Simulation summary

With DFT-PBEsol, we obtain for Ge lattice diffusion in face-centred cubic Al (remark: the same calculation in r2SCAN missed its lab check) a migration energy of the Ge–vacancy pair on Al sites of 0.64 eV.